First-principles data

gaseous MoI⁻, septet, anion of: molybdenum monoiodide by r2SCAN-D4//ωB97X-D3(BJ) (remark: the quintet is spin-contaminated, so the true gap may differ much) -> quintet electronic energy relative to the septet 0.64 eV
adsorbate-free Cu(111) surface, ordered monolayer of the phosphonic acid C6H2F5O3P (R-PO(OH)2 → RPO3H* + ½ H2, R = pentafluorophenyl), 3.64 molecules per nm², 2 per cell by rev-vdW-DF2 (remark: this kind of calculation missed its lab check; such changes were mostly too negative) -> work function difference (coated minus uncoated) 0.09 eV
polar orthorhombic (Pca21) Hf0.5Zr0.5O2 with N on 6.25% of the anion sites and compensating vacancies on 3.12% of the O sites, stress-free, one quasi-random Hf16Zr16O58N4 cell, single domain, axis 1 the long one and 3 along the polarization as counted from fluorite by LDA (remark: not checked against measurements; the polar phase is strongly distorted) -> elastic tensor component C11 291 GPa, elastic tensor component C22 438 GPa, elastic tensor component C33 404 GPa, elastic tensor component C23 148 GPa, elastic tensor component C13 79 GPa, elastic tensor component C12 151 GPa
second intermediate in the aqueous cleavage of the Si-Si bond of Si(OH)3-SiH3 (a cluster model of silicon) by NH3, 3 further explicit waters, etchant at 1 mol/L, associative path; at this point: with the bond broken and a new group on the center by ωB97M-V/SMD//B3LYP-D4 -> IAO-derived charge of the silicon center 1.93 e, partial charge on the leaving silicon from intrinsic atomic orbital analysis -0.24 e, bond order (Wiberg) of the new Si–N linkage 0.52
glassy InGaZnO4, O atom (neighbours Ga at 1.85 Å (which has 4 O), Zn at 1.95 Å (4 O), Zn at 2.09 Å (4 O); H at 1.96 Å; 1.96 Å from the defect) at interstitial H (charge 0; as H on metal; nearest metals Zn at 1.7 Å, Ga at 2.4 Å, In at 2.7 Å, Zn at 2.8 Å and Ga at 2.9 Å) by r2SCAN (remark: a learned potential made the glass; the structure isn't a minimum in HSE06; this form is never the stable one in HSE06) -> spin-up minus spin-down s-electron count in the atomic PAW sphere 0.008 electrons, p contribution to the atom's net spin in its projector augmented-wave (PAW) sphere 0.120 electrons
barium-doped TiO2 anatase (2 Ba in place of titanium and 2 vacant oxygen sites in 8 formula units), lowest arrangement found, stress-free, space group P-1, the ideal anatase cell's axes a ≤ b by PBEsol (remark: not checked against measurements; the anatase cell is probably only metastable) -> average a-axis dynamical effective charge of titanium 4.95 e, mean Born effective charge Z*_bb of Ti 4.38 e, average Born effective charge of Ti along the c axis 5.06 e, average a-axis dynamical effective charge of barium 3.16 e, mean Born effective charge Z*_bb of Ba 2.47 e, average Born effective charge of Ba along the c axis 3.06 e
reaction 2 Ni(Me-amd)2(g) + SiH4(g) → Ni2Si(s) + 4 CH3CHNCH3(g) + 4 HCN(g) + 4 H2(g), Me-amd: N,N'-dimethylacetamidinate by RPBE//rev-vdW-DF2 (remark: this method missed its lab check, putting depositions too far uphill) -> reaction energy from total electronic energies 2.29 eV, reaction free energy ΔG(T = 200 °C, p_i = 1 bar for each gas) -4.90 eV, reaction free energy ΔG(T = 300 °C, p_i = 1 bar for each gas) -6.18 eV, reaction free energy ΔG(T = 400 °C, p_i = 1 bar for each gas) -7.47 eV
defect complex of N_O and H near the interface of amorphous HfO2 on amorphous InGaZn4O7, 2.7 Å into the amorphous InGaZn4O7 from interface 1 by HISS (remark: one site in one model; shallow levels aren't counted; the passivant doesn't stay bonded at the defect; includes a wider rearrangement of the stack) -> lowest-formation-energy charge state with the Fermi level at the valence band edge of amorphous InGaZn4O7 4 e, charge state of lowest formation energy at the conduction band minimum of amorphous InGaZn4O7 0.00 e
GaF3(01-12) at its fivefold site, reaction Ga* + F* + HCl(g) → GaCl* + HF(g) at a top Ga atom (originally bonded to 5 F), 2.01 nm² cell by r2SCAN+rVV10 (remark: not checked against measurements; a state may be metastable) -> energy change on ligand uptake -0.05 eV
amorphous SiO2 with 4.1 OH per nm², W atom (in C8H18N2W; bonded to 2 N, and to 2 O of the surface) of the adsorbed product of the step O-H* + O-W(NtBu)2(NMe2)* → (O)2W(NtBu)2* + HNMe2 (earlier: W(NtBu)2(NMe2)2 binds at O-H and loses NMe2 as HNMe2), coverage 0.69 per nm² by PBEsol ΔSCF on r2SCAN+rVV10 geometries (remark: its lab check passed, but had no case like this; one small patch, and a learned potential made the glass; the surface is metastable, as it has a lower form; its calibration, in a metal, may not carry over; the product may have lower forms; less sure for a transition metal in a compound) -> BE(W 4f7/2) relative to E_vac of the surface prior to adsorption (single-line experimental calibration) 39.25 eV
the gas-phase dissociative ionization e⁻ + SnBr3I → SnBr3⁺ + I + 2 e⁻ by r2SCAN-D4//ωB97X-D3(BJ) (remark: not checked against measurements) -> thermodynamic energy threshold E_thr at 0 K 10.59 eV
gas-phase addition pathway from MoO2Cl2 + SiH4 to MoO(SiH3)(OH)Cl2 by ωB97X-D3(BJ) -> 298 K reaction entropy at 1 bar -133.1 J/(mol K), ΔZPE of reaction 13.7 kJ/mol
one Au atom on free-standing monolayer 1T-HfSe2 with two Se vacancies, one in each face and as close as they can be, where it lands by r2SCAN+rVV10 (remark: the spin state depends on the k-mesh) -> m_Hirshfeld(Au) 0.02 μ_B, total spin magnetic moment 1 μ_B
short-circuited Mo(110)/Hf0.5Zr0.5O2(001)/Mo(110) capacitor with a polar Pca2_1 film, 8 cation planes thick, ordered alloy, bcc Mo strained to fit the film, abrupt single-domain model, polarization counted from cubic fluorite, with Y in place of all the outermost cations and 1/2 O removed for each outermost cation at its top interface, polarized away from the top interface by r2SCAN+rVV10 (remark: not checked against measurements) -> out-of-plane polarization P_z of the film's central structure, evaluated at zero field with cubic fluorite as the reference 36.5 μC cm⁻², electric displacement D at the film center 32.1 μC cm⁻², through-thickness strain in the middle of the film relative to bulk strained to the same in-plane lattice 0.5 %, mean cation–anion relative polar displacement along the plane normal in the bulk 0.29 Å
amorphous SiO2 with one OH group to six Si (modelled as Si36O75H6), reaction Si-OH + H2O → Si-OH + H2O of one molecule with one Si-OH bond, at one 1.61 Å bond picked for a low transition state, with the attacked Si bonded to 4 O, and the leaving O to 1 H and 1 Si at an angle of 120° to the bond by PBE0-D3(BJ) on r2SCAN+rVV10 geometries (remark: barely checked against measurements; the glass is a bond-switching model; probably about 0.2 eV too low, to judge by coupled cluster on molecules) -> E(TS) − E(free molecule) − E(empty glass) 0.75 eV, energy barrier relative to the most stable pre-reaction complex at the bond 1.51 eV
m-HfO2(-111) fluorinated to 18.3 F per nm², reaction HfI* + 3 F* → Hf vacancy + HfF3I(g) at a top Hf atom (originally bonded to already come out onto the surface, 6.3 Å from its site, and has 6 F), in a rebuilt form of the surface, 1.31 nm² cell by ωB97M-V//r2SCAN+rVV10 (remark: not checked against measurements; the surface has many rebuilt forms, and lower ones may exist; the surface is metastable, as it has a lower form) -> energy to desorb the etch product 2.90 eV